Calculated properties

DFT-HSE06 run on Li₇Nb₁₂N₂₄ (space group P1̄), at the lattice parameters of Li₇Nb₁₂O₂₄ finished: theoretical band-gap energy = 0.00 eV